Computed values

MnAgZn [P4/nmm, #129] by r²SCAN → D(E) averaged from about 0.2 eV below to about 0.2 eV above E_F 0.532 states/eV per atom
SrMg2PtIn [I4mm, #107], neutral Sr vacancy, 25-site supercell by vdW-DF2 → D(E) averaged from about 0.4 eV below to about 0.4 eV above E_F 0.484 states/eV per atom
IrAl5 [I4/mcm, #140], neutral Ir vacancy, 48-site supercell by rev-vdW-DF2 → D(E) averaged from about 0.4 eV below to about 0.4 eV above E_F 0.328 states/eV per atom
tetragonal zircon BiVO4 [I4_1/amd, #141], substitutional Br impurity at the O site, site fraction 1/24 by GGA-PBEsol → substitutional energy 3.6 eV
MAX-phase Ta2GaC, substitutional Lu impurity at the Ta site, site fraction 1/16 by r2SCAN+SOC → D(E) averaged from about 0.4 eV below to about 0.4 eV above E_F 0.324 states/eV per atom
ScCuZrSe4 [Imma] by HSEsol → calculated largest eigenvalue gap in the neighborhood of the Fermi level 0.376 eV, calculated E_gap (HOMO-LUMO) 0.376 eV
Sc4PtCu2Ga [R-3m] by PET-OMAD-S (machine-learned potential) (remark: without LO-TO splitting) → highest Γ-point phonon frequency 246 1/cm
Ca2LaTaN4 [Pmn21], P substituting for N (site 3 of 3), 1 in 16 by HSE06 → unit-cell parameter a 7.727 Å, b-axis lattice constant 6.818 Å, unit cell dimension c 5.553 Å, average distance from the dopant atom to the nearest neighboring atom 2.391 Å, lattice volume change on a per-atom basis 3.884 %